Calculated properties

wurtzite AlN [P6₃mc], Os_Al, μ_tot(q = -2) = 3 μB, μ_tot(q = -3) = 2 μB; HISS (remark: such values missed their lab check); emission width at 0 K (hole capture at charge -3) 0.47 eV
wurtzite GaN [P6₃mc], (V_Ga + Zn_Ga) complex, μ_tot(q = -1) = 3 μB, μ_tot(q = -2) = 2 μB; DD-r²SCAN (remark: the spin is unsure; the pair isn't bound at some charges; such values missed their lab check); emission width at 0 K (electron capture at charge -1) 0.40 eV; emission width at 0 K (hole capture at charge -2) 0.33 eV
monoclinic ZrO₂ [P2₁/c], Ag_Zr, μ_tot(q = -2) = 1 μB, μ_tot(q = -3) = 0 μB; DD-r²SCAN (remark: such values missed their lab check); emission width at 0 K (electron capture at charge -2) 0.48 eV
monoclinic HfO₂ [P2₁/c], (V_O + V_O) complex, at O sites with 4 Hf neighbors (average 2.20 Å) and 4 Hf neighbors (average 2.20 Å), spin moment 0 μB in the -2 charge state and 1 μB in the -3 charge state; HISS (remark: the spin is unsure; a lower electronic state was found; the host also self-traps holes; such values missed their lab check); emission width at 0 K (hole capture at charge -3) 0.43 eV
4H-SiC [P63mc], Mg on Si's site next to P on C's site, on the quasi-cubic site of C and the quasi-cubic site of Si, net spin 2 μB at charge +1 and 1 μB at charge 0; DFT-HSE06 (remark: the spin is unsure; such values missed their lab check); emission width at 0 K (electron capture at charge +1) 0.38 eV
β-Ga₂O₃, P_O, at the O site with 3 Ga neighbors (average distance 1.87 Å), spin moment 1 μB in the +2 charge state and 0 μB in the +1 charge state, with the +2 charge state in a metastable structure; DD-r²SCAN (remark: one charge is never the lowest (negative U); the host also self-traps holes; such values missed their lab check); emission width at 0 K (hole capture at charge +1) 0.50 eV
A-type La₂O₃, Bi_La, μ_tot(q = -1) = 1 μB, μ_tot(q = -2) = 0 μB; HISS (remark: one charge is never the lowest (negative U); the same atoms are lower as another defect; the host also self-traps holes; such values missed their lab check); emission width at 0 K (hole capture at charge -2) 0.44 eV
cubic GaAs, Taᵢ, μ_tot(q = +2) = 3 μB, μ_tot(q = +1) = 2 μB; HISS (remark: such values missed their lab check); emission width at 0 K (electron capture at charge +2) 0.12 eV; emission width at 0 K (hole capture at charge +1) 0.15 eV
HfZrO4 [Pc], vacancy of O next to a vacancy of Zr, on the O site with 2 Hf + 1 Zr neighbours at a mean 2.11 Å, net spin 1 μB at charge +1 and 0 μB at charge 0, in a metastable form at charge 0; DD-r²SCAN (remark: such values missed their lab check); emission width at 0 K (electron capture at charge +1) 0.62 eV
β-Si₃N₄, (Si_N + B_Si) complex, N site with Si coordination number 3 and average bond distance 1.73 Å, supercell moment 0 μB for charge 0, 1 μB for charge -1; DFT-r2SCAN (remark: the same atoms are lower as another defect; one charge is never the lowest (negative U); such values missed their lab check); emission width at 0 K (hole capture at charge -1) 0.45 eV
α-quartz SiO2 [P3221], vacancy of O next to a vacancy of O, net spin 1 μB at charge +1 and 0 μB at charge 0, in a metastable form at charge 0; HISS (remark: one charge is never the lowest (negative U); such values missed their lab check); emission width at 0 K (electron capture at charge +1) 0.66 eV; emission width at 0 K (hole capture at charge 0) 0.67 eV
alpha-Al2O3 [R-3c], interstitial Cu, net spin 1 μB at charge +2 and 0 μB at charge +1; DD-r²SCAN (remark: such values missed their lab check); emission width at 0 K (electron capture at charge +2) 0.85 eV; emission width at 0 K (hole capture at charge +1) 0.83 eV
Si-I, (Sn_Si + Au_Si) complex, μ_tot(q = +1) = 2 μB, μ_tot(q = 0) = 1 μB; DD-r²SCAN (remark: the spin is unsure; such values missed their lab check); emission width at 0 K (hole capture at charge 0) 0.10 eV
zinc blende Si₀.₅Ge₀.₅ [F4̄3m], (V_Si + P_Si) complex, ordered compound, not a random alloy, M_tot(q = -1) = 2 μB, M_tot(q = -2) = 1 μB; DFT-r2SCAN (remark: the same atoms are lower as another defect; the spin is unsure; such values missed their lab check); emission width at 0 K (hole capture at charge -2) 0.09 eV
bixbyite Y₂O₃, Cu_Y, at the Y site with 6 O neighbors (average distance 2.28 Å), spin moment 2 μB in the 0 charge state and 1 μB in the -1 charge state, with the 0 charge state in a metastable structure; HISS (remark: such values missed their lab check); emission width at 0 K (electron capture at charge 0) 0.56 eV
ZB InP, Nb_In, μ_tot(q = +1) = 1 μB, μ_tot(q = 0) = 2 μB; DFT-HSE06 (remark: such values missed their lab check); emission width at 0 K (electron capture at charge +1) 0.14 eV; emission width at 0 K (hole capture at charge 0) 0.14 eV
tetragonal rutile SnO₂, N_O, μ_tot(q = +5) = 0 μB, μ_tot(q = +4) = 1 μB; DFT-HSE06 (remark: it has rearranged away from the named sites; the same atoms are lower as another defect; an unsure charge correction; such values missed their lab check); emission width at 0 K (electron capture at charge +5) 0.52 eV
zinc blende BAs, Bi_B, μ_tot(q = +1) = 1 μB, μ_tot(q = 0) = 0 μB; DD-r²SCAN (remark: such values missed their lab check); emission width at 0 K (electron capture at charge +1) 0.03 eV; emission width at 0 K (hole capture at charge 0) 0.12 eV
rutile (TiO₂), vanadium substitutional on Ti, μ_tot(q = 0) = 1 μB, μ_tot(q = -1) = 2 μB; DD-r²SCAN (remark: depends on the cell's size; the host also self-traps holes; such values missed their lab check); emission width at 0 K (hole capture at charge -1) 0.44 eV
monoclinic ZnGaInO₄ [P2/m], (Fᵢ + Al_Ga) complex, no cation disorder, net spin moment per supercell 1 μB in charge state 0 and 0 μB in charge state -1; DD-r²SCAN (remark: such values missed their lab check); emission width at 0 K (electron capture at charge 0) 0.50 eV
zinc-blende CdTe [F-43m], Ru on Cd's site, net spin 1 μB at charge +1 and 2 μB at charge 0, in a metastable form at charge 0; DD-r²SCAN (remark: a lower electronic state was found; such values missed their lab check); emission width at 0 K (electron capture at charge +1) 0.10 eV; emission width at 0 K (hole capture at charge 0) 0.10 eV